First-principles data

| Crystal | Space group | Functional | Result | expt. |
|---|---|---|---|---|
| Li<sub>5</sub>Ni<sub>7</sub>O<sub>12</sub> | C2 | r²SCAN+U | hole effective mass at 22° from the a* axis 0.85 m_0; hole mass along the b-axis 4.6 m_0; hole mass 3° off [10−1] 6.5 m_0 | - |
| Cu2S | R-3m | DFT (r2SCAN) | hole effective mass in the ab plane 1.2 m_0; c-axis hole effective mass 0.49 m_0 | Cu2S (P21/c): hole mass 1.7 m_e (approximate, p-type bulk); Cu2S (γ): hole mass 0.58 m_e (single crystal, 300 K, thermoelectric power) |
| SrLaCuGaO<sub>5</sub> | Cc | DFT (r2SCAN) | hole mass along the b-axis 0.32 m_0; c-axis hole effective mass 0.69 m_0 | - |
| Cs2Bi2ZnS5 | Pnma | r²SCAN+rVV10 | c-axis hole effective mass 1.4 m_0; hole mass along the b-axis 1.5 m_0; hole effective mass along the a axis 35 m_0 | - |
| C<sub>6</sub>H<sub>4</sub>BF<sub>3</sub>N<sub>2</sub>Se | P-1 | r²SCAN+rVV10 | hole mass 5° off [111] 2.6 m_0; hole effective mass at 8 degrees from the crystallographic a direction 5.8 m_0; hole mass 4° off [01−1] 30 m_0 | - |
| PbFe2Cl8 | C2/m | r²SCAN+U+rVV10 | effective hole mass along the ab-plane normal 3.4 m_0; hole mass along the b-axis 4.0 m_0; hole effective mass along the a axis 4.7 m_0 | - |
| Li3CrNp2Se6 | C2/m | DFT (r2SCAN) | hole effective mass at 8° from the a* axis 0.95 m_0; hole mass along the b-axis 1.1 m_0; hole band mass in a direction inclined at 8° to [001] 5.2 m_0 | - |
| CsLi<sub>2</sub>Cd<sub>2</sub>F<sub>7</sub> | Imm2 | DFT (r2SCAN) | hole effective mass along the a axis 0.76 m_0; c-axis hole effective mass 0.81 m_0 | - |
| C<sub>16</sub>H<sub>14</sub>N<sub>2</sub>O<sub>4</sub> | P-1 | r²SCAN+rVV10 | m*<sub>h</sub> (∥ [1−11]) 3.1 m_0; hole mass 15° off [111] 5.3 m_0 | - |
| RbAgNpTe<sub>3</sub> | Cmcm | r²SCAN+rVV10 | hole effective mass along the a axis 0.71 m_0; c-axis hole effective mass 2.8 m_0; hole mass along the b-axis 38 m_0 | - |
| K<sub>2</sub>AuSb | Cmcm | r²SCAN+rVV10 | c-axis hole effective mass 1.3 m_0; hole mass along the b-axis 1.6 m_0; hole effective mass along the a axis 2.3 m_0 | - |
| K<sub>2</sub>NaMoO<sub>4</sub> | I-4 | r²SCAN+U | hole effective mass in the ab plane 9.9 m_0; c-axis hole effective mass 9.4 m_0 | - |
| RhGeTe<sub>3</sub> | R-3 | r²SCAN+rVV10 | hole effective mass in the ab plane 1.5 m_0; c-axis hole effective mass 0.63 m_0 | - |
| CuAuGa<sub>2</sub>S<sub>4</sub> | I-4 | DFT (r2SCAN) | hole effective mass in the ab plane 1.3 m_0; c-axis hole effective mass 0.73 m_0 | - |
| YBiO3 | R3c | DFT (r2SCAN) | hole effective mass in the ab plane 3.9 m_0; c-axis hole effective mass 3.0 m_0 | - |
| CsAsOF<sub>4</sub> | P2<sub>1</sub>/c | DFT (r2SCAN) | hole effective mass along the a axis 11 m_0 | - |
| Ag<sub>5</sub>(BF<sub>4</sub>)<sub>2</sub>F<sub>4</sub> | P-1 | DFT (r2SCAN) | effective hole mass along a direction tilted 15° from the normal to the a–b plane 7.7 m_0; hole effective mass at 17 degrees from the crystallographic a direction 27 m_0; m<sub>h</sub>* (20° from b*) 35 m_0 | - |
| Cu5Zn4Te3O18 | C2/c | DFT (r2SCAN) | hole mass along the b-axis 8.9 m_0; hole effective mass at 3 degrees from the crystallographic a direction 9.0 m_0; effective hole mass along a direction tilted 3° from the normal to the a–b plane 20 m_0 | - |
| Ta<sub>2</sub>RhIrGe<sub>2</sub> | Pm | DFT (r2SCAN) | hole mass along the b-axis 0.82 m_0; hole effective mass at 13 degrees from the crystallographic a direction 0.83 m_0; effective hole mass along a direction tilted 13° from the normal to the a–b plane 0.86 m_0 | - |
| ZrMo<sub>2</sub>O<sub>8</sub> (zirconium molybdate) | P-3m1 | r²SCAN+rVV10 | hole effective mass in the ab plane 3.6 m_0; c-axis hole effective mass 4.6 m_0 | - |
| Zr<sub>2</sub>RuPdBi<sub>2</sub> | I-42d | DFT (r2SCAN) | hole effective mass in the ab plane 0.59 m_0; c-axis hole effective mass 0.58 m_0 | - |
| Ag2CoF4 | Pbca | r²SCAN+U | hole mass along the b-axis 6.4 m_0; c-axis hole effective mass 12 m_0; hole effective mass along the a axis 12 m_0 | - |
| BaEu2Si3O10 | P21/m | DFT (r2SCAN) | hole mass along the b-axis 8.2 m_0; hole band mass in a direction inclined at 8° to [001] 11 m_0; hole effective mass at 8° from the a* axis 24 m_0 | - |
| AgGaS2 | Pmn21 | DFT (r2SCAN) | hole effective mass along the a axis 0.38 m_0; c-axis hole effective mass 1.9 m_0; hole mass along the b-axis 2.8 m_0 | - |
| RbTaSBr4 | C2 | r²SCAN+rVV10 | hole mass along the b-axis 1.2 m_0; hole effective mass at 6 degrees from the crystallographic a direction 4.4 m_0; effective hole mass along a direction tilted 6° from the normal to the a–b plane 13 m_0 | - |
| Ag<sub>2</sub>Se<sub>2</sub>O<sub>7</sub> | P2<sub>1</sub>/c | DFT (r2SCAN) | hole mass 5° off [101] 1.3 m_0; hole mass along the b-axis 2.5 m_0; hole mass 14° off [10−1] 18 m_0 | - |
| Ga<sub>2</sub>GeCl<sub>8</sub> | C2/m | r²SCAN+rVV10 | hole effective mass at 2° from the a* axis 1.6 m_0; hole mass along the b-axis 6.8 m_0; hole band mass in a direction inclined at 2° to [001] 7.5 m_0 | - |
| In<sub>2</sub>Te<sub>2</sub>S | Imm2 | r²SCAN+rVV10 | hole mass along the b-axis 0.49 m_0; hole effective mass along the a axis 0.75 m_0; c-axis hole effective mass 0.87 m_0 | - |
| SrSn(AsO4)2 | P-3 | DFT (r2SCAN) | hole effective mass in the ab plane 4.8 m_0; c-axis hole effective mass 4.2 m_0 | - |
| ScOsO<sub>4</sub> | P2<sub>1</sub>/c | DFT (r2SCAN) | hole mass along the b-axis 1.6 m_0; effective mass of holes normal to the (100) plane 1.6 m_0; c-axis hole effective mass 3.0 m_0 | - |
| CsBaTiF<sub>6</sub> | Imma | r²SCAN+U | hole effective mass along the a axis 16 m_0 | - |
| KCuZrSe<sub>3</sub> | Cmcm | DFT (r2SCAN) | hole effective mass along the a axis 0.21 m_0; c-axis hole effective mass 0.67 m_0; hole mass along the b-axis 9.7 m_0 | - |